Relaxed structures from a DFT study of gaseous Se(OiPr)2; name: diisopropoxoselenium

They can include metastable forms and fragments. An ion may have rearranged or come apart. Learned potentials proposed many of the starting structures.

The neutral form of Se(OiPr)2 (6 C, 14 H, 2 O and 1 Se atoms, singlet), relaxed in ωB97X-D3(BJ):
23
pbc="F F F"
Se 1.708 -0.123 1.159
C 0.549 0.206 -2
C 1.508 1.137 -1.273
C 1.463 2.564 -1.799
O 1.172 1.217 0.132
H -0.486 0.569 -1.896
H 0.798 0.163 -3.072
H 0.6 -0.812 -1.587
H 2.536 0.742 -1.356
H 0.448 2.979 -1.69
H 2.163 3.206 -1.244
H 1.735 2.586 -2.866
C -1.382 -2.568 1.858
C -0.746 -1.188 1.79
C -1.683 -0.129 1.227
O 0.426 -1.327 0.952
H -2.272 -2.547 2.505
H -0.671 -3.305 2.261
H -1.69 -2.896 0.852
H -0.41 -0.883 2.797
H -2.58 -0.039 1.86
H -1.186 0.851 1.182
H -1.999 -0.405 0.208

The cation of Se(OiPr)2 (6 C, 14 H, 2 O and 1 Se atoms, charge +1, doublet), relaxed in ωB97X-D3(BJ):
23
pbc="F F F"
Se 1.421 -1.208 -0.007
C 0.49 1.028 -2.494
C 1.517 1.136 -1.385
C 1.816 2.545 -0.92
O 0.963 0.426 -0.183
H -0.456 1.502 -2.192
H 0.866 1.546 -3.389
H 0.296 -0.021 -2.769
H 2.453 0.619 -1.663
H 0.894 3.045 -0.589
H 2.545 2.547 -0.097
H 2.239 3.116 -1.76
C -1.344 -1.737 2.855
C -0.93 -1.12 1.537
C -1.828 -1.454 0.364
O 0.442 -1.692 1.275
H -2.32 -1.319 3.146
H -0.619 -1.504 3.647
H -1.444 -2.828 2.763
H -0.781 -0.035 1.636
H -2.837 -1.065 0.569
H -1.48 -0.986 -0.57
H -1.902 -2.543 0.225

The anion of Se(OiPr)2 (6 C, 14 H, 2 O and 1 Se atoms, charge -1, doublet), relaxed in ωB97X-D3(BJ):
23
pbc="F F F"
Se 1.032 1.047 -0.534
C 3.27 -2.394 0.217
C 1.966 -1.621 -0.01
C 0.884 -2.525 -0.613
O 2.22 -0.523 -0.833
H 3.664 -2.761 -0.747
H 4.029 -1.73 0.662
H 3.12 -3.259 0.888
H 1.594 -1.274 0.982
H -0.042 -1.945 -0.749
H 1.208 -2.889 -1.603
H 0.664 -3.395 0.032
C -2.258 3.299 0.707
C -1.549 2.001 0.302
C -2.534 1 -0.313
O -0.516 2.3 -0.587
H -1.535 3.998 1.157
H -3.068 3.111 1.435
H -2.692 3.785 -0.184
H -1.134 1.533 1.224
H -2.969 1.42 -1.237
H -3.355 0.746 0.383
H -1.998 0.076 -0.578
